charge-compensated wurtzite Al0.75Sc0.25N with 2.08% of the cation sites and 2.08% of the N sites vacant, stress-free, one quasi-random Al35Sc12N47 cell
functional: r2SCAN
unit-cell dimension a: 3.236 angstrom
c lattice parameter: 4.980 angstrom

one Hf atom replacing one Al atom 1.1 Å under the Al-terminated (110) face of Al3Ta
functional: BEEF-vdW on rescaled rev-vdW-DF2 geometries
remark: the same calculation in rev-vdW-DF2 missed its lab check on pure metals
reaction energy ΔE for host + Hf(s) → Hf-substituted host + Al(s): 0.69 eV
seg. energy (ref. like site at depth 4.0 Å, negative favors this site): -0.01 eV

gas-phase reaction TiCp2Me2 + HF → TiCpMe2F + CpH
functional: PBE0-D3(BJ)
remark: not checked against measurements
enthalpy of reaction at 298 K: -39.4 kJ/mol
entropy change of the reaction at 298 K and 1 bar: 64 J/(mol K)

bare TiN(100), reaction MoO2Cl2 → MoO2Cl2* (between the inhibitors) at a full inhibitor layer of acetylacetone (enol) (bound by Hacac → C5H7O2* + ½ H2; 3.4 per nm²), less one molecule per cell,, 1.78 nm² cell, gas at 10 Pa
functional: transition-state theory on optB88-vdW//r2SCAN+rVV10
remark: not checked against measurements; from a constrained structure, not a true saddle; the adsorbed precursor is ionized, so this holds only at about one per cell; the top may be a constrained point on the way into the layer; with estimated vibrations
Arrhenius activation energy Ea with the adsorbed state as initial state, T = 400 °C: 0.22 eV
common logarithm of the forward reaction rate coefficient (per second, from the adsorbed state) at 400 °C: 10.5

formation of the TeCl⁺/SH⁻ ion pair in electron collisions with free TeCl(SH) molecules
functional: r2SCAN-D4//ωB97X-D3(BJ)
remark: not checked against measurements
thermochemical threshold at 0 K: 8.81 eV

the reaction Hacac* → acac* + H* on Co(0001), Hacac: acetylacetone (enol), acac: acetylacetonate
functional: RPBE//rev-vdW-DF2
remark: the reactant is unbound in this method, so this means little
Ea from the adsorbed reactant: 0.75 eV

amorphous InGaZnO4 generated with a cooling rate of 3 K/ps, O atom (bonded to 1 In and 2 Ga; 2.86 Å from the defect) at an O vacancy holding two H (charge 0; as two H on metals; the missing O was bonded to 1 In, 1 Ga and 1 Zn; nearest metals Zn at 2.1 Å, In at 2.1 Å, Zn at 2.7 Å, Ga at 3.0 Å and Ga at 3.1 Å)
functional: r2SCAN
remark: such values missed their lab check; a learned potential made the glass; the sign means little, as η is near 1
C_Q (e²qQ/h) of ¹⁷O: 3.55 MHz
η (EFG): 0.95

Si2ON2 in Cmc21, Zn on Si's site
functional: r2SCAN with HSE06 band edges + a polaron self-interaction correction
remark: an unsure finite-size correction
zero-phonon line (ZPL) for electron capture at q = -1: 4.05 eV
Franck–Condon relaxation energy on electron trapping by the -1 charge state: 0.87 eV
average phonon energy for electron capture in charge state -1: 99 meV
lower bound to the Huang-Rhys S factor for electron capture at a centre in charge state -1: 8.8
classical energy barrier to non-radiative electron capture by the defect in charge state -1: 2.89 eV
PL band width W(300 K) for electron capture by the -1 state: 0.71 eV